{"formula": "reaction Ru(acac)(CO)2* → Ru(acac)(CO)* + CO* on Ru(10-15)", "case": "acac: acetylacetonate", "xc": "optB88-vdW//rev-vdW-DF2", "remark": "the same calculation in rev-vdW-DF2 missed its lab check; the barrier may be too low, as DFT didn't follow the whole path", "intrinsic activation energy of the surface step, from the adsorbed reactant [eV]": 0.34}